Simulation summary

| crystal | method | reacting Al-O bond length in reactant 1 [Å] | Al–O Mayer bond order in the first reactant (reacting bond) | q(Al) (Hirshfeld, reactant 1) [e] | reacting Ge-H bond distance in reactant 2 [Å] | Mayer bond order in reactant 2 of the Ge–H bond involved in the reaction | q(Ge) (Hirshfeld, second reactant) [e] |
|---|---|---|---|---|---|---|---|
| the gas-phase ligand exchange Al(CH3CH(CH3)O)(CH3)2 + GeH4 → AlH(CH3)2 + GeH3OCH(CH3)2 | ωB97X-D3(BJ) | 1.70 | 1.14 | 0.61 | 1.53 | 0.96 | 0.24 |